* hydroxylated wurtzite ZnO(0001), with 5.6 bridging OH per nm², surface O atom (bonded to Zn, and to Sn of the adsorbate; accepting an H bond from O; 0.5 Å above the adsorbate-free surface's top heavy atom) beside the adsorbed product of the step O-Sn(iPr)(NMe2)2* + H2O → O-Sn(iPr)(NMe2)(OH)* + HNMe2 (earlier: Sn(iPr)(NMe2)3 binds at O-H and loses NMe2 as HNMe2), coverage 0.92 per nm²: r²SCAN+rVV10 (remark: the slab has an unscreened polarization field; the product may have lower forms) bond length O-Zn 1.91 Å, bond length O-Sn (to the adsorbate) 1.94 Å, hydrogen-bond length from H to its acceptor (accepted from O) 1.94 Å